First-principles data

- Ti4CoHg3 (P4/mmm): hybrid DFT (HSE06) net spin moment 0.67 μB per atom
- Cr3Zn3O8 (R-3m), magnetic moments in a 120° arrangement: DFT-PBEsol net spin moment 0.00 μB per atom